Computed values

Within HSE06 on r²SCAN+rVV10 geometries, vacancy-compensated Ca-doped Pca2₁ HfO2, Ca on 6.25% of cation sites and vacancies on 3.12% of O sites ((001) film under +2% biaxial strain, one quasirandom Hf30Ca2O62 supercell, lowest of the unconstrained polarization-reversal paths found, 32 f.u. reversed) (remark: not checked against measurements; the path passes a structure below both polar states; its saddle is one of uniform reversal) is found to have a barrier height for polarization switching of 29.3 meV per formula unit.
Within PBEsol on HSE06 geometries, Si on La's site next to interstitial H in hexagonal La2O3 (P-3m1) (charge +1, spin 1/2, about C1 symmetry, nucleus: La with 7 O at 2.33 to 2.80 Å and 1 H at 2.79 Å, with the most spin) (remark: hardly checked against measurements for such a metal; this charge is never the stable one; probably depends on the cell's size; the orbital term is left out, and may be large; the isotropic part lacks core polarization) is found to have an isotropic part of the ¹³⁹La hyperfine tensor of 62.6 MHz and a lanthanum-139 axial hyperfine parameter b (with A∥ = a + 2b) of 11.9 MHz.
A surface O atom (bonded to 2 Hf, and to Si of the adsorbate; 0.1 Å above the adsorbate-free surface's top heavy atom) beside reacted SiHMe3 (split into C3H9Si (on Hf and O) and H (on Hf)) on bare, unpassivated (001) surface of the monoclinic polymorph of HfO2 (adsorbed at a surface density of 0.95 × 10¹⁴ per cm²) was studied in r²SCAN ΔSCF on r²SCAN+rVV10 geometries (remark: its lab check passed, but had no case like this; the surface is metastable, as it has a lower form; other products may be lower), where its O 1s binding energy (referenced to the vacuum level of the adsorbate-free surface, calibrated to one measured line) equals 536.98 eV, its O 1s BE shift from the substrate signal equals 0.93 eV, its O 1s BE shift from the substrate line (initial-state part only) equals 0.39 eV and its relaxation contribution to the O 1s chemical shift with respect to the substrate peak equals 0.54 eV.
Within LAK on r²SCAN geometries, an O atom (bonded to 2 In and 1 Ga; 3.96 Å from the defect) at interstitial H (charge -1; as a hydroxyl; nearest metals Zn at 2.4 Å, Zn at 2.4 Å, Zn at 2.4 Å, Ga at 2.6 Å and In at 2.7 Å) in amorphous 1:3:2 indium-gallium-zinc oxide (remark: such values missed their lab check; a learned potential made the glass; metals trap two of the electrons, and in HSE06 such forms are almost never as stable as charge +1; includes a lasting rearrangement of the glass) is found to have a nuclear quadrupole coupling constant C_Q of ¹⁷O of 3.63 MHz.
Within HSE06 on r²SCAN geometries, an In atom (bonded to 5 O; to 6 O without the defect; 1.98 Å from the defect) at an O vacancy (charge 0; the missing O was bonded to 3 In and 1 Ga; nearest metals In at 1.7 Å, In at 2.0 Å, In at 2.4 Å, Ga at 2.4 Å and Ga at 3.4 Å) in amorphous In-Ga mixed oxide with a molar In-to-Ga ratio of 1:1 (remark: such values missed their lab check, which had only other elements; a learned potential made the glass) is found to have an indium-115 quadrupolar coupling C_Q of -182 MHz.
an isolated slab with 6 metal-atom layers built from bulk ferroelectric Pca21 ZrO2 in the (001) orientation (P ∥ c, 1×2 supercell of area 53 Å², 2 OH⁻/H⁺ adsorbate pairs on the +/− polar faces, 2 Sm on Zr sites plus 1 V_O, dopants in the first cation layer at the − face) was studied in r²SCAN+rVV10 (remark: not checked against measurements; sensitive to the arrangement of H), where its E_vac offset change vs. undoped film (P+ face minus P− face) equals -0.08 eV.
An O atom (bonded to 2 In and 1 Zn; to 2 In and 2 Zn without the defect; 3.13 Å from the defect) at interstitial H (charge -1; as a hydroxyl; nearest metals In at 2.4 Å, In at 2.7 Å, In at 2.7 Å, In at 3.3 Å and In at 3.4 Å) in amorphous In-Zn mixed oxide with a molar In-to-Zn ratio of 2:1 was studied in r2SCAN (remark: such values missed their lab check; a learned potential made the glass; it may ionize in a larger cell; metals trap two of the electrons, and in HSE06 such forms are almost never as stable as charge +1), where its nuclear quadrupole coupling constant C_Q of ¹⁷O equals 2.80 MHz and its quadrupole asymmetry parameter η equals 0.82.
Within harmonic transition-state theory on r²SCAN+rVV10//rev-vdW-DF2, the reaction Co(iPr-dad)2* → Co(iPr-dad)* + iPr-dad* on Co/Si-terminated CoSi(100) precovered with 15.4 Si per nm² (1.56 nm² cell, iPr-dad: 1,4-diisopropyl-1,4-diazabutadiene) (remark: the same calculation in rev-vdW-DF2 missed its lab check on clean surfaces' barriers; the surface itself rearranges; the layer rearranges into a higher form than its reference, and a lower one may exist; an adsorbed state may be short-lived; the barrier may be far too high, as the path may not begin at the reactant's lowest pose; the energy of spin polarization is rev-vdW-DF2's; the layer is metastable; only an estimate, as no saddle converged; the slab's lower magnetic state isn't used) is found to have a log10 of the site-normalized backward rate constant in s⁻¹ at unit coverages, 300 °C of -20.1.
the homogeneous gas-phase silylation step SnCl4 + Si2Cl6 → Sn(SiCl3)Cl3 + SiCl4 was studied in transition-state theory with Eckart tunneling on PBE0-D3(BJ)//ωB97X-D3(BJ) (remark: not checked against measurements), where its common logarithm of the high-pressure limiting rate coefficient in cm³ molecule⁻¹ s⁻¹ at 100 °C equals -50.7, its common logarithm of the high-pressure limiting rate coefficient in cm³ molecule⁻¹ s⁻¹ at 200 °C equals -43.2, its common logarithm of the high-pressure limiting rate coefficient in cm³ molecule⁻¹ s⁻¹ at 300 °C equals -38.3 and its common logarithm of the high-pressure limiting rate coefficient in cm³ molecule⁻¹ s⁻¹ at 400 °C equals -34.8.
Within PBEsol on HSE06 geometries, an oxygen atom occupying a nitrogen lattice site neighboring an oxygen atom occupying a nitrogen lattice site in AlN (charge -1, spin 1/2, about C1 symmetry, nucleus: O with 3 Al at 1.79 to 1.85 Å, part of the defect, 3.8 Å from the atom with the most spin) (remark: this charge is never the stable one) is found to have a quadrupolar coupling constant χ of oxygen-17 of 2.79 MHz and a ∫(ρ↑ − ρ↓) dV over the atom's Voronoi cell of 0.004 electrons.
Within transition-state theory on r²SCAN+rVV10, a single Pt adatom at a square-microfacet (A-type) step on the Cu(111) surface (remark: this method missed its lab check on barriers; the adatom is metastable, as it's lower once it enters or rearranges the surface; the prefactor is assumed, and may be tenfold off) is found to have a per-path rate constant for interlayer exchange down the step at 25 °C of 2.3e+10 s⁻¹ and a per-path rate constant for interlayer exchange down the step at 100 °C of 5.2e+10 s⁻¹.
An O atom (bonded to 4 In; 3.08 Å from the defect) at an O vacancy holding two H (charge 0; as two H on metals; the missing O was bonded to 2 In and 1 Zn; nearest metals Zn at 2.0 Å, In at 2.2 Å, In at 2.5 Å, Zn at 2.7 Å and In at 3.5 Å) in amorphous In-Zn mixed oxide with a molar In-to-Zn ratio of 5:1 was studied in HSE06 on r²SCAN geometries (remark: such values missed their lab check; a learned potential made the glass; includes a lasting rearrangement of the glass), where its nuclear quadrupole coupling constant C_Q of ¹⁷O equals -2.01 MHz.
Within HISS, an O-vacancy defect close to the Al2O3-on-In0.5Ga0.5As(001) interface (In0.5Ga0.5As termination: As) (1.3 Å into the amorphous Al2O3 from interface 2, the lower As-terminated (001) face of In0.5Ga0.5As against Al2O3, at a site bonded to 3 Al, Fermi level at the VBM of In0.5Ga0.5As, against O2 molecules) (remark: one site in one model; includes a wider rearrangement of the stack; not converged with the cell's size; not checked against measurements) is found to have a formation energy of the 0 charge state of 5.91 eV.
Interstitial oxygen neighboring a tungsten atom occupying a hafnium lattice site in HfZrO4 (No. 7) (polar orthorhombic phase, Hf and Zr in alternate (001) planes, charge -2, spin 1, about C1 symmetry, nucleus: Hf with 7 O at 2.04 to 2.25 Å, 3.59 Å from the atom with the most spin) was studied in PBEsol on HSE06 geometries (remark: hardly checked against measurements for such a metal; the isotropic part lacks core polarization), where its Hf-177 isotropic HFCC equals 7.39 MHz and its ¹⁷⁷Hf anisotropic hyperfine parameter b (A∥ = a + 2b) equals 0.45 MHz.
Within r²SCAN+rVV10, m-phase Hf0.5Zr0.5O2 (P21/c) containing lanthanum at 9.38% and phosphorus at 9.38% of all cations (unstressed, disorder represented by a single Hf13Zr13La3P3O64 quasirandom cell) (remark: not checked against measurements) is found to have an arithmetic mean of the Voigt and Reuss bulk moduli of 150 GPa and a G_H of 53 GPa.
Within DD-RSH-CAM, Sr on Mo's site in 3R-MoS2 (R3m) (remark: a further charge may be stable) is found to have an upper limit of the stable charge-state range of 0.00 e.
CH3CH(CH3)OH(ads) → CH3C(CH3)OH(ads) + H(ads) on Mo(110) at a (CH3)3CN precoverage of 2.9 nm⁻² (A = 1.75 nm²) was studied in harmonic transition-state theory on r²SCAN+rVV10//rev-vdW-DF2 (remark: the same calculation in rev-vdW-DF2 missed its lab check on clean surfaces' barriers; may be too fast, as any rise to the separated fragments isn't counted), where its log10 of the forward rate constant in s⁻¹ at 200 °C equals -0.3, its log10 of the forward rate constant in s⁻¹ at 300 °C equals 1.8, its log10 of the forward rate constant in s⁻¹ at 400 °C equals 3.3 and its log₁₀ of the reaction probability per gas-surface collision at 300 °C, without blocking by the layer equals -10.3.
Within r2SCAN, α-Ga2O3 (R-3c) with a 4.17% Cl fraction on the O sublattice (2.6×10²¹ cm⁻³) (periodic dopants in the neutral charge state, lattice vectors of the r2SCAN-relaxed undoped host, spin-orbit effects omitted) (remark: the same calculation in HSE06 missed its lab check) is found to have a computed bandgap shift upon doping, measured between the host-like band edges of 0.051 eV.
Within ωB97X-D3(BJ), the gas-phase addition of SiH2Cl2 to Nb((CH3)3CN)(N(CH3)2)3 giving Nb(SiH2ClNC(CH3)3)(N(CH3)2)3Cl is found to have a ΔS of reaction at 1 bar and 298 K of -206.1 J/(mol K) and a ZPE contribution to the enthalpy of reaction of 13.2 kJ mol⁻¹.
Si–N bond cleavage by aqueous H2PO4⁻ in the silicon nitride cluster model Si(NH2)F2-N(SiH3)2 (microsolvated by 3 extra waters, 1 mol/L etchant, associative route) was studied in ωB97M-V/C-PCM//B3LYP-D4 (remark: this method missed its lab check; rough, as its top isn't a saddle; ωB97M-V's Si-N barriers are far below those from measured etch rates), where its largest free energy barrier at 25 °C measured from the reactants or any preceding minimum equals 31.7 kJ mol⁻¹ and its log10(k_Eyring/s⁻¹) per bond at 25 °C with 1 mol/L etchant equals 7.2.
Mg substituting for Co at the coincidence interface of Si-terminated CoSi2(111) with Ta-terminated WC-type TaN(0001) (on the most loosely packed Co site, 0.86 nm²/solute, 7:12 matched surface cells, rotated 10.9°, TaN strained by -2.2%/-2.2%) was studied in r2SCAN (remark: not checked against measurements; an idealized interface, with no sites tried inside the TaN), where its segregation energy from its most stable form, off the lattice sites beside an empty Co site, in bulk CoSi2 (negative if bound) equals -1.38 eV.
Within r²SCAN on r²SCAN+rVV10 geometries, a C atom (in C4H10Al; bonded to 2 H, C and Al, and to Ga of the surface) of reacted AlEt3 (split into C4H10Al (on Ga and O) and C2H5 (on Ga)) on bare (010) β-Ga2O3 (adsorbed at a surface density of 0.73 × 10¹⁴ per cm²) (remark: the surface is metastable, as it has a lower form; other products may be lower) is found to have a C Bader charge (ground state) of -0.70 e, a Bader atomic charge q(C) in the core-hole final state, hole charge counted of -1.37 e and an increase in the adsorbate's Bader electron population with the core hole (an overestimate of the charge transfer) of 0.28.
Interstitial nitrogen neighboring an aluminum atom occupying a gallium lattice site in GaN (most stable configuration of each charge state) was studied in DD-r²SCAN (remark: not checked against measurements), where its Ω_rel at q = 0 equals 8.7 Å³, its formation energy sensitivity to equibiaxial tensile strain in the (001) plane for the defect with charge 0, ∂E_form/∂ε equals -188 meV/%, its dE_f/dε for uniaxial stress ∥ [100] (ε > 0 in tension, q = 0, min. over orientations) equals -101 meV/% and its rate of change of the formation energy with uniaxial-stress tensile strain along [100], q = 0, highest value over orientations equals -2 meV/%.
the reaction CH4* → CH3* + H* on Si-terminated NbSi2(10-12) precovered with 3.9 Cl per nm² (1.53 nm² cell) was studied in r²SCAN+rVV10//rev-vdW-DF2 (remark: the same calculation in rev-vdW-DF2 missed its lab check on clean surfaces' barriers), where its E_TS − E_IS, with the adsorbed reactant as initial state equals 1.51 eV, its reverse reaction barrier with respect to separately adsorbed products equals 1.69 eV, its energy of the activated complex relative to the reactant in the gas phase equals 1.35 eV and its ΔE_a,app (covered − clean), with gas-phase reference states equals 0.50 eV.